{"formula": "a Ga dangling bond (backed by three N) near the interface of SiO2 on the polar faces of Al0.25Ga0.75N", "case": "0.6 Å into the Al0.25Ga0.75N from interface 1, the metal face, (0001), of Al0.25Ga0.75N against SiO2, total charge 0, reaction: among the atoms of Ga-Cl + H2O, a step that breaks Al-Cl and forms Al-O", "xc": "r2SCAN meta-GGA", "remark": "one path at one site in one model; may include a change elsewhere in the stack; the reactants have a lower arrangement; not checked against measurements", "energy of the initial state relative to the neutral passivated site alone and H2O in the gas [eV]": -0.05}
{"formula": "SiO2 on biaxially strained Si0.75Ge0.25(001) (in-plane lattice constant of Si)", "case": "Si dangling bond (backed by two Si and one Ge, a centre of the Pb family) near the interface, 0.9 Å into the Si0.75Ge0.25 from interface 1, total charge 0, reaction: Si-F + H2O → Si-OH + HF", "xc": "RPBE", "remark": "one path at one site in one model; the reactants have a lower arrangement; not checked against measurements", "energy of the initial state relative to the neutral passivated site alone and H2O in the gas [eV]": 0.68}
{"formula": "a Si dangling bond (backed by three Si) near the interface of SiO2 on Si(001)", "case": "0.7 Å into the Si from interface 2, total charge 0, reaction: Si-H + H2O → Si-OH + H2", "xc": "RPBE", "remark": "one path at one site in one model; not checked against measurements", "energy of the initial state relative to the neutral passivated site alone and H2O in the gas [eV]": 0.31, "energy of the transition state relative to the neutral passivated site alone and H2O in the gas [eV]": 1.93, "energy of the final state relative to the neutral passivated site alone and H2O in the gas [eV]": 0.16}
{"formula": "Ge dangling bond backed by two Si and one Ge near the interface of SiO2 on relaxed Si0.25Ge0.75(001)", "case": "0.9 Å into the Si0.25Ge0.75 from interface 1, total charge 0, reaction: Ge-H + H2O → Ge-OH + H2", "xc": "RPBE", "remark": "one path at one site in one model; an end point may not be fully relaxed; the reactants have a lower arrangement; not checked against measurements", "energy of the initial state relative to the neutral passivated site alone and H2O in the gas [eV]": 0.37}